Simulation summary

dissociation of adsorbed CH₂CNH into adsorbed CH₂CN and an adsorbed H atom on Ni-terminated δ-Ni₂Si(100) (axes b < a < c) was studied in rev-vdW-DF2 (remark: not checked against measurements), where its ΔEr (each adsorbed species calculated separately) equals 0.06 eV. Within DFT (r2SCAN), a substitutional nitrogen impurity (N_O) in amorphous In-Ga-Zn-O of composition In:Ga:Zn = 2:2:1 (charge +1, as N bonded to an O, with O bonded to Ga at 1.94 Å, Zn at 2.01 Å, and N bonded to Zn at 2.08 Å, In at 2.13 Å, In at 2.13 Å) (remark: a learned potential made the glass) is found to have a R_O-N of 1.531 angstrom, a maximum harmonic wavenumber ν̃_max of the defect atoms, host held fixed of 759 cm-1, a net Bader charge of that oxygen atom of -0.92 e and a net Bader charge of that nitrogen atom of -0.87 e. Ag_1 on Co(0001) was studied in r²SCAN+rVV10 (remark: this method missed its lab check on barriers), where its lowest hopping diffusion barrier equals 0.040 eV. The reaction HfCp(NMe2)3 → C11H22HfN3* + H* (by C-H scission; HfCp(NMe2)3 = (cyclopentadienyl)tris(dimethylamido)hafnium) at a full inhibitor layer of acetic acid (bound by AcOH → C2H3O2* + ½ H2; 6.7 per nm²) on Cu(111) (clean surface) (supercell area 1.48 nm², p_gas = 10 Pa) was studied in transition-state theory on r²SCAN+rVV10 (remark: not checked against measurements; a product has no bond to the surface, and might desorb; assumes that the H is carried off; the inhibitors move aside, over an unknown barrier; with estimated vibrations), where its log10 of net reaction events per site per second at 150 °C, disregarding competing reactions equals -22.0, its log10 of net reaction events per site per second at 250 °C, disregarding competing reactions equals -18.3 and its log10 of net reaction events per site per second at 350 °C, disregarding competing reactions equals -15.8. the gas-phase dissociative ionization e⁻ + GaMe2(NSi2H6) → GaMe(NSi2H6) + CH3⁺ + 2 e⁻ was studied in B2GP-PLYP-D3(BJ)//ωB97X-D3(BJ) (remark: not checked against measurements), where its 0 K thermochemical limit for the reaction equals 12.98 eV. Within rev-vdW-DF2, the reaction Si(CH3)3(N(C(CH3)(NCH3))(CH3))* → Me-amd* + Si(CH3)3* on Ir(111) (Me-amd: N,N'-dimethylacetamidinate) is found to have a N-Si separation at the saddle point for the dissociating bond of 2.21 angstrom, a modulus of the imaginary harmonic frequency of the transition structure on a rigid slab of 155 cm-1, a transition-state net Bader charge of the adsorbate of 0.16 e and a ZPE(TS) − ZPE(reactant state) of -0.01 eV. Within ωB97X-V, the transition state of the gas-phase reaction MoOF4 + cyclo[NHSiH2NHSiH2] → MoO(cyclo[NSiH2NHSiH2])F3 + HF (singlet path; second reactant: a molecular model of a silazane ring of two Si; surface modeled: silicon nitride) is found to have an imaginary frequency magnitude of 728 cm-1 and a Hirshfeld partial charge summed over the first reactant's atoms of -0.09 e. the reaction Ni(iPr-amd)2* → Ni(iPr-amd)* + iPr-amd* on Si-terminated NiSi2(111) (iPr-amd: N,N'-diisopropylacetamidinate) was studied in rev-vdW-DF2 (remark: this method puts whole depositions too far uphill), where its ΔEr (each adsorbed species calculated separately) equals -1.87 eV.